{"formula": "tetragonal CuAl₂ (copper dialuminide)", "sg": "I4/mcm, tetragonal", "case": "freestanding 1.41 nm thick membrane with (110) surface orientation, made, atomic layers: 13, termination: Al on both faces, as-cut spacing to next Al layer: 1.35 Å, temperature: 300 K, transport direction: [11̄1̄]", "xc": "RPBE on rescaled r²SCAN geometries", "remark": "not checked against measurements", "G_ball/W (ΔEF = -0.2 eV) [G₀/nm]": 15.6, "G_ball/W (ΔEF = -0.1 eV) [G₀/nm]": 14.5, "G_ball/W (ΔEF = +0.1 eV) [G₀/nm]": 14.5, "G_ball/W (ΔEF = +0.2 eV) [G₀/nm]": 13.8}
{"formula": "hexagonal MoP (molybdenum phosphide)", "sg": "P6̄m2, hexagonal", "case": "freestanding 4.93 nm thick membrane with (0001) surface orientation, made, 31-atomic-layer slab, Mo termination on both surfaces, 300 K, current ∥ [11̄00]", "xc": "r²SCAN", "remark": "not checked against measurements", "ballistic conductance normalised to width [G₀/nm]": 36.6, "ballistic conductance per unit area [×10¹⁵ S/m²]": 0.575, "ballistic conductance per unit area relative to bulk": 0.969, "electrical conductivity normalized to the bulk value for the same constant relaxation time": 0.779}
{"formula": "tetragonal MoSi₂ (molybdenum disilicide)", "sg": "I4/mmm, tetragonal", "case": "freestanding 0.91 nm thick membrane with (110) surface orientation, made, thickness 4 ML, temperature 300 K, current direction [11̄1̄]", "xc": "RPBE on rescaled r²SCAN geometries", "remark": "not checked against measurements", "G_ball/W (ΔEF = -0.2 eV) [G₀/nm]": 6.62, "G_ball/W (ΔEF = -0.1 eV) [G₀/nm]": 5.63, "G_ball/W (ΔEF = +0.1 eV) [G₀/nm]": 4.43, "G_ball/W (ΔEF = +0.2 eV) [G₀/nm]": 5.05}
{"formula": "orthorhombic NiSi (nickel monosilicide)", "sg": "Pnma, orthorhombic", "case": "freestanding 0.67 nm thick membrane with (010) surface orientation, made, 4 atomic planes, ordered array of 3.5 N adatoms per nm² on the upper surface, at 300 K, current flow in the [100] direction", "xc": "RPBE on rescaled r²SCAN geometries", "remark": "not checked against measurements", "ballistic conductance normalised to width [G₀/nm]": 3.69, "ballistic conductance per unit area [×10¹⁵ S/m²]": 0.422, "ballistic conductance per unit area relative to bulk": 0.662, "electrical conductivity normalized to the bulk value for the same constant relaxation time": 0.358, "ballistic conductance relative to the clean film along the same crystal direction": 0.646}
{"formula": "tetragonal TaP (tantalum phosphide)", "sg": "I4₁md, tetragonal", "case": "freestanding 0.5 nm thick membrane with (100) surface orientation, made, thickness 3 ML, temperature 300 K, current direction [010]", "xc": "PBEsol on rescaled r²SCAN geometries", "remark": "not checked against measurements", "G_ball/W (ΔEF = -0.2 eV) [G₀/nm]": 2.70, "G_ball/W (ΔEF = -0.1 eV) [G₀/nm]": 3.06, "G_ball/W (ΔEF = +0.1 eV) [G₀/nm]": 3.76, "G_ball/W (ΔEF = +0.2 eV) [G₀/nm]": 3.65}
{"formula": "tetragonal NbAs (niobium arsenide)", "sg": "I4₁md, tetragonal", "case": "freestanding 1.77 nm thick membrane with (001) surface orientation, made, asymmetric slab of 12 atomic layers, ordered F adlayer (8.3 atoms/nm²) on the Nb-terminated top surface, 300 K, transport along the lower-conductivity in-plane <100> direction", "xc": "r²SCAN", "remark": "not checked against measurements", "ballistic conductance normalised to width [G₀/nm]": 4.10, "ballistic conductance per unit area [×10¹⁵ S/m²]": 0.180, "ballistic conductance per unit area relative to bulk": 3.56, "electrical conductivity normalized to the bulk value for the same constant relaxation time": 2.29}
{"formula": "cubic AlPt", "sg": "P2₁3, cubic", "case": "freestanding 0.34 nm thick membrane with (110) surface orientation, made, atomic layers: 6, termination: Al on Al/Pt (both surfaces), as-cut outer layer spacing: 0.65 Å, temperature: 300 K, current direction: [001]", "xc": "PBEsol on rescaled r²SCAN geometries", "remark": "not checked against measurements", "ballistic conductance normalised to width [G₀/nm]": 4.84, "ballistic conductance per unit area [×10¹⁵ S/m²]": 1.09, "ballistic conductance per unit area relative to bulk": 5.21, "electrical conductivity normalized to the bulk value for the same constant relaxation time": 6.46}
{"formula": "Ir", "sg": "Fm-3m", "case": "free-standing 0.68 nm thick (110) film, 5 atomic layers, with 9.5 O atoms/nm² adsorbed in an ordered layer on the top face, 300 K, current along [001]", "xc": "RPBE on rescaled r²SCAN geometries", "remark": "not checked against measurements", "ballistic conductance normalised to width [G₀/nm]": 6.15, "ballistic conductance per unit area [×10¹⁵ S/m²]": 0.693, "ballistic conductance per unit area relative to bulk": 0.345, "electrical conductivity normalized to the bulk value for the same constant relaxation time": 0.145}
{"formula": "tetragonal TaAs (tantalum arsenide)", "sg": "I4₁md, tetragonal", "case": "freestanding 0.52 nm thick membrane with (100) surface orientation, made, thickness 3 ML, temperature 300 K, current direction [010]", "xc": "PBEsol on rescaled r²SCAN geometries", "remark": "not checked against measurements", "ballistic conductance normalised to width [G₀/nm]": 3.21, "ballistic conductance per unit area [×10¹⁵ S/m²]": 0.485, "ballistic conductance per unit area relative to bulk": 12.0, "electrical conductivity normalized to the bulk value for the same constant relaxation time": 5.77}
{"formula": "cubic Ta (tantalum metal)", "sg": "Im3̄m, cubic", "case": "freestanding 1.17 nm thick membrane with (110) surface orientation, made, 5 atomic planes, ordered array of 6.5 N adatoms per nm² on the upper surface, at 300 K, current flow in the [001] direction", "xc": "PBEsol + non-self-consistent spin-orbit coupling on rescaled r²SCAN geometries", "remark": "not checked against measurements", "ballistic conductance normalised to width [G₀/nm]": 21.2, "ballistic conductance per unit area [×10¹⁵ S/m²]": 1.42, "ballistic conductance per unit area relative to bulk": 0.761, "electrical conductivity normalized to the bulk value for the same constant relaxation time": 0.577, "ballistic conductance relative to the clean film along the same crystal direction": 0.841}
{"formula": "orthorhombic Ru₂Si", "sg": "Pnma, orthorhombic", "case": "freestanding 0.62 nm thick membrane with (001) surface orientation, made, slab of 10 atomic planes cleaved to leave Si 0.24 Å above the underlying Ru plane on each face, conduction along [010] at 300 K", "xc": "r²SCAN", "remark": "not checked against measurements", "G_ball/W (ΔEF = -0.2 eV) [G₀/nm]": 5.29, "G_ball/W (ΔEF = -0.1 eV) [G₀/nm]": 4.58, "G_ball/W (ΔEF = +0.1 eV) [G₀/nm]": 5.73, "G_ball/W (ΔEF = +0.2 eV) [G₀/nm]": 6.60}
{"formula": "WC", "sg": "P-6m2", "case": "free-standing 4.12 nm thick (0001) film, 29 atomic layers, both faces W-terminated, 300 K, current along [1-100]", "xc": "r²SCAN", "remark": "not checked against measurements", "ballistic conductance normalised to width [G₀/nm]": 15.5, "ballistic conductance per unit area [×10¹⁵ S/m²]": 0.292, "ballistic conductance per unit area relative to bulk": 1.10, "electrical conductivity normalized to the bulk value for the same constant relaxation time": 1.08}
{"formula": "cubic NiAl (nickel monoaluminide)", "sg": "Pm3̄m, cubic", "case": "freestanding 1.21 nm thick membrane with (110) surface orientation, made, thickness 6 ML, temperature 300 K, current direction [001]", "xc": "r²SCAN", "remark": "not checked against measurements", "ballistic conductance normalised to width [G₀/nm]": 15.6, "ballistic conductance per unit area [×10¹⁵ S/m²]": 0.997, "ballistic conductance per unit area relative to bulk": 1.01, "electrical conductivity normalized to the bulk value for the same constant relaxation time": 0.863}
{"formula": "orthorhombic RhSi (rhodium silicide)", "sg": "Pnma, orthorhombic", "case": "freestanding 0.31 nm thick membrane with (010) surface orientation, made, thickness 2 ML, temperature 300 K, current direction [100]", "xc": "PBEsol on rescaled r²SCAN geometries", "remark": "not checked against measurements; very sensitive to the Fermi level", "ballistic conductance normalised to width [G₀/nm]": 1.71, "ballistic conductance per unit area [×10¹⁵ S/m²]": 0.431, "ballistic conductance per unit area relative to bulk": 3.61, "electrical conductivity normalized to the bulk value for the same constant relaxation time": 7.53}
{"formula": "cubic Al₃Sc (scandium trialuminide)", "sg": "Pm3̄m, cubic", "case": "freestanding 0.72 nm thick membrane with (110) surface orientation, made, 5 atomic layers thick, Al-terminated top and bottom, top side covered with 4.2 ordered Cl adatoms per nm², current in the [11̄0] direction at 300 K", "xc": "RPBE on rescaled r²SCAN geometries", "remark": "not checked against measurements", "ballistic conductance normalised to width [G₀/nm]": 4.60, "ballistic conductance per unit area [×10¹⁵ S/m²]": 0.488, "ballistic conductance per unit area relative to bulk": 0.868, "electrical conductivity normalized to the bulk value for the same constant relaxation time": 0.584, "ballistic conductance relative to the clean film along the same crystal direction": 0.742}
{"formula": "cubic Mo (molybdenum)", "sg": "Im3̄m, cubic", "case": "freestanding 1.37 nm thick membrane with (111) surface orientation, made, thickness 15 ML, temperature 300 K, current direction [101̄]", "xc": "PBEsol + non-self-consistent spin-orbit coupling on rescaled r²SCAN geometries", "remark": "not checked against measurements", "ballistic conductance normalised to width [G₀/nm]": 8.81, "ballistic conductance per unit area [×10¹⁵ S/m²]": 0.504, "ballistic conductance per unit area relative to bulk": 0.412, "electrical conductivity normalized to the bulk value for the same constant relaxation time": 0.134}